Calculated properties

Calculations on Pt3Al (space group No. 221) (+0.8% biaxial strain in the (110) plane) with r2SCAN yield a density ρ of 17.12 g/cm^3, a ⟨d_NN⟩ of 2.732 angstrom, a d_min(Al–first shell) of 2.732 angstrom, a maximum first-shell Al–neighbour separation r_max of 2.772 angstrom and a strain perpendicular to the (110) plane of -0.649 %. In the lab, unstrained Pt3Al (phase not stated) shows a density of 17.453 g/cm³ (X-ray). With MACE-MPA-0 (machine-learned potential), we obtain for InGa3Al2Sb6 (space group No. 8) a volume per atom of 30.8 A^3/atom. With PBEsol, we obtain for Si2CN4 (space group No. 41) (-2.4% uniaxial strain along [100]) a volume per atom of 13.1 A^3/atom. With vdW-DF, we obtain for SrPdZn (space group No. 187) a softest optical mode frequency at q = 0 (negative if unstable) of 83.34 cm-1. Calculations on ordered CaSe0.5Te0.5 (space group No. 123) with HSE06 yield a calculated band-gap energy of 2.60 eV. With r2SCAN, we obtain for ScZr2N3 (space group No. 164) a density ρ of 6.305 g/cm^3, a ⟨d_NN⟩ of 2.276 angstrom, a unit-cell edge length a of 3.222 angstrom, a lattice parameter c of 7.895 angstrom and a ⟨d_NN⟩ (Zr site, 6-fold coordination) of 2.283 angstrom. Calculations on TiSn3S5Se3 (space group No. 160) with mBJ yield a harmonic mean of the directional hole effective masses of 0.780 m0. With HSE06, we obtain for RbNa2P (space group Pmmn) a calculated band-gap energy of 0.78 eV. With TASK, we obtain for KAgSnCl6 (space group P312) an electron effective mass m* of 2.33 m0. Calculations on InGa2Al3P6 (space group No. 156) with PBEsol yield a polycrystalline transverse sound velocity of 3.572 km/s and a Debye characteristic temperature from elastic data of 428.4 K. With SevenNet-l3i5 (machine-learned potential), we obtain for MgZn4SSe4 (space group I-4m2) a softest optical mode frequency at q = 0 (negative if unstable) of 44.02 cm-1. With LDA, we obtain for V2In (space group I4/mmm) (-2% biaxial strain in the (001) plane) a calculated band-gap energy of 0.00 eV. With OFR2, we obtain for BeCdSe2 (space group No. 26) a formation energy per atom of -0.72 eV atom⁻¹. Calculations on Pd6SnPb (space group No. 225) with LDA (remark: doubtful: it includes the strain energy of another functional's geometry) yield a ΔE_mix vs. Pm-3m Pd3Pb and Pm-3m Pd3Sn of 5.167 meV atom⁻¹. Calculations on Mn2Ga2Ge (space group No. 164) with r2SCAN yield a formation energy per atom of -0.09 eV atom⁻¹. With rev-vdW-DF2, we obtain for LiCu3TiSe4 (space group No. 215) (remark: without LO-TO splitting) a highest optical phonon frequency at Γ of 331 cm-1.